Computed values

Co2CuAl3 (P4/mmm), -0.75% biaxial strain in the (100) plane; DFT-HSE06; volume 11.7 Å³ per atom
CsMnBr3 (cesium manganese bromide) (P63/mmc), -2% biaxial strain in the (0001) plane; DFT-HSE06 (remark: not the ground state); mean electron effective mass 1.05 electron masses